MgPbSSe in P-6m2 (+0.8% biaxial strain in the (0001) plane) was studied in PBEsol, where its computed bandgap equals 0.7 eV.
MoSi4C5 in R3m, rhombohedral (+1% (0001) biaxial strain, out-of-plane dimension fixed) was studied in r2SCAN, where its DOS near E_F (about ±0.2 eV) equals 0.127 states/eV per atom, its strain energy equals 3.865 meV/atom and its avg. in-plane stress (+ = tension) equals 5.718 GPa.
Y2Se3 (yttrium(III) selenide) in P-3m1, trigonal was studied in CHGNet 0.3.0 (machine-learned potential), where its average volume per atom equals 27 Å³/atom.
Within PBEsol, ε1-copper germanide is found to have a R(589 nm) of 56.17 %, a n(589 nm) of 3.226, an absorption index k at 589 nm of 3.403, a n(193 nm) of 1.433 and an absorption index k at 193 nm of 2.110.